DFT results

At the DFT-PBEsol level, cubic Ba₂SrIrO₆ (#225) (-2% strain applied along the [001] axis) (remark: not the ground state) shows a ρ_calc of 7.060 g cm⁻³, a mean distance to the closest neighbouring atom of 2.169 Å, a minimum distance from Sr to its nearest neighbors of 2.276 Å, a maximum distance from Sr to its first-shell neighbors of 2.350 Å and a mean transverse strain ε_trans of 0.523 %. According to DFT (LDA), rhombohedral SbGaSeTe₂ (#160) has a ΔHf of -0.20 eV per atom. According to DFT-PBEsol, tetragonal ordered Hf₀.₇₅Zr₀.₂₅C (#123) has a softest optical mode frequency at q = 0 (negative if unstable) of 112.1 cm^-1. According to PBE+D3(BJ), trigonal Al₃B₅N₈ (#156) has a V/N of 9.7 A^3/atom. In the lab, PtFe (CuAuI type, P4/mmm) shows an ordered moment of 2.8 μB (for Fe, 300 K, ordered, moment parallel to c, neutron diffraction). According to DFT-r2SCAN, tetragonal PtFe (#141) has a DOS within ~0.2 eV of EF of 0.673 states/eV per atom, a mean Fermi velocity ⟨vF⟩ of 3.700 10⁵ m/s, a spin polarization near the Fermi level of -59.83 % and a largest on-site spin moment of 3.172 μB. At the DFT-PBEsol level, CaMgF4 (Cmc21) (remark: doubtful: it includes the strain energy of another functional's geometry) shows a ΔHf of -3.69 eV per atom. According to PET-OMat-S (machine-learned potential), monoclinic AgBiO₂ (#12) (-1.2% strain applied along the [001] axis) has a V/N of 18.9 A^3/atom. At the DFT-PBEsol level, trigonal ordered Hg₀.₂₅Mg₀.₇₅S₀.₇₅Se₀.₂₅ (#156) shows a ΔHf of -1.05 eV per atom. At the DFT-PBE level, rhombohedral ordered Ga₀.₅Al₀.₅P (#160) shows a softest optical mode frequency at q = 0 (negative if unstable) of 94.46 cm^-1. At the WC level, tetragonal Ni₂AsBr (#115) (+3.6% [100] uniaxial strain, lateral dimensions fixed) shows an E(ε) − E(0) of 7.229 meV per atom and a uniaxial normal stress (compression negative) of 3.606 GPa. According to DFT-r2SCAN, trigonal Hf₂NbO₆ (#164) (biaxially strained by -3% in the (0001) plane) (remark: doubtful) has an E(ε) − E(0) of 19.44 meV per atom. According to DFT-r2SCAN, smithsonite (ZnCO₃) (#167) (at 5 GPa) has a CBM effective mass of 0.72 m₀. At the DFT-PBEsol level, monoclinic ordered In₀.₇₅Al₀.₂₅P₀.₅As₀.₅ (#8) (biaxially strained by +1.5% in the (100) plane) shows a maximum distance from In to its first-shell neighbors of 2.643 Å and a strain perpendicular to the (100) plane of -0.887 %. According to DFT-PBEsol, monoclinic Nb₅Ti₃N₈ (#10) (-3% strain applied along the [010] axis) has a V/N of 9.9 A^3/atom. At the PET-MAD-S 1.6 (machine-learned potential) level, SnHfNb2S8 (P3m1) (remark: doubtful: it includes the strain energy of another functional's geometry) shows a ΔHf of -1.14 eV per atom. At the DFT-r2SCAN level, orthorhombic YSc₂In₂N₅ (#71) (remark: doubtful) shows a harmonic average of the effective mass of holes over crystal directions of 0.494 m₀. According to HSE03, monoclinic PtPdSe₄ (#14) has a theoretical Eg^dir of 1.173 eV. At the DFT-PBEsol level, monoclinic MoCrSi₂ (#4) (remark: doubtful) shows a net spin moment of 0.07 μB/atom. According to HSE06@PBE, trigonal ordered Sn₀.₂₅Ge₀.₂₅Si₀.₅O₂ (#143) (at 8 GPa) has a theoretical Eg^dir of 4.907 eV. At the DFT-PBEsol level, trigonal AuNiSn₂ (#164) shows a ΔHf of -0.18 eV per atom. According to PET-MAD-S 1.6 (machine-learned potential), Lu2YSc3O9 (P3m1) (+1.5% biaxial strain in the (0001) plane) has an E(ε) − E(0) of 5.022 meV per atom and a mean in-plane normal stress in the tension-positive convention of 4.396 GPa. According to SevenNet-0 (machine-learned potential), hexagonal FeI₃O₉ (#173) (remark: not the ground state) has a V/N of 15.7 A^3/atom. According to DFT-PBEsol, Na₂NiAlF₇ weberite (shear strain of +1.2% between the [100] and [001] directions) has a theoretical band gap of 1.44 eV. At the LAK level, a sheet of TiSn₂Se₆ (εxx = +3%, other strain components zero, x ∥ shortest lattice vector) shows a theoretical Eg^dir of 1.036 eV. At the DFT (LDA) level, hexagonal InGaAlSb₃ (#186) (remark: doubtful: it includes the strain energy of another functional's geometry) shows a ΔHf of -0.09 eV per atom. According to DFT-PBEsol, RuCo2Cu (C2/m) (+2.4% uniaxial strain along [010]) (remark: not the ground state) has a maximum distance from Ru to its first-shell neighbors of 2.590 Å and a mean transverse strain ε_trans of -0.854 %. At the DFT-PBE level, orthorhombic Ba₂Mn₂Sb₃Bi (#71) (biaxially strained by +1.5% in the (001) plane) shows a net spin moment of 0.00 μB/atom. According to PBEsol+D3(BJ), cubic Laves phase LuAl2 (Fd-3m) has a V/N of 18.1 A^3/atom. At the DFT-PBEsol level, orthorhombic BaPbSn₂O₆ (#25) shows a softest optical mode frequency at q = 0 (negative if unstable) of 36.94 cm^-1. At the DFT-r2SCAN level, orthorhombic Sc₂In₃AlN₆ (#69) shows a length of lattice vector a of 6.423 Å, a unit-cell parameter b of 9.037 Å, a c lattice constant of 19.27 Å, a ρ_calc of 6.480 g cm⁻³, a mean distance to the closest neighbouring atom of 2.191 Å and a minimum distance from In to its nearest neighbors of 2.259 Å. According to DFT-PBE, orthorhombic TiTaAl₄ (#22) has a DOS within ~0.2 eV of EF of 1.048 states/eV per atom, a spin polarization near the Fermi level of 7.56 % and a largest on-site spin moment of 0.266 μB. According to DFT-PBEsol, orthorhombic Fe₂PtNi (#47) has a V/N of 12.1 A^3/atom.